DFT results

Sc6AgTe2 (P-62m), (10-10) face, 13.5 Å film / hybrid DFT (HSE06) / WF 3.6 eV
TaSn4S5Se5 (Cm), 2D form, 1 layer / r2SCAN+rVV10 (remark: doubtful) / WF 5.5 eV
MgZrNi2, (110) film, about 9 Å thick, with Al for the outermost Mg / DFT (r2SCAN) / WF 3.9 eV
MnNiN2 (I-42d), (110) face, 4.5 Å film / DFT (r2SCAN) / WF 4.8 eV